Computed values

Compound  Symmetry  Case  Theory  Remark  E_f [eV atom⁻¹]
TaTi3Se6Te2  P-6m2  -  DFT-LDA  doubtful: it includes the strain energy of another functional's geometry  -0.84
Mn2GaAl  P4/mmm  -  RPA@PBEsol  doubtful: it includes the strain energy of another functional's geometry  -0.16
Co3Pt5  P4/mmm  -  DFT (PBEsol)  -  -0.09
Mg2WN3  C2/c  -  SG4  -  -0.76
Ni2GeSi  P21  -  DFT (PBEsol)  -  -0.33
CaHgSn  P63/mmc  -  r2SCAN meta-GGA  doubtful: it relaxed to a cell whose proportions differ from the given one's by over 8%  -0.53
Ba2Rh2Zn  Immm  -  mBEEF  doubtful: it includes the strain energy of another functional's geometry  -0.31
MgSn2HgTe4  P2/m  -  r2SCAN meta-GGA  -  -0.37
TiNiCu2  P21/m  -  r2SCAN meta-GGA  -  -0.14
LaRuIrAsP  C222  -  optB86b-vdW  -  -0.86
TaPd6Bi  P4/mmm  -  WC  doubtful: it includes the strain energy of another functional's geometry  -0.36
AgAlTe2  Amm2  -  WC  doubtful: it includes the strain energy of another functional's geometry  -0.15
Co3Al2Si  P4/mmm  moments aligned ferromagnetically  RPA@PBEsol  doubtful: it includes the strain energy of another functional's geometry  -0.45
La2Mo2C3  C2/m  -  SevenNet-l3i5 (machine-learned potential)  -  -0.27
Ba2SrAlO  P4/mmm  -  BLYP  -  -1.22
LaLi2BiS4  P2/m  -  DFT (PBEsol)  -  -1.32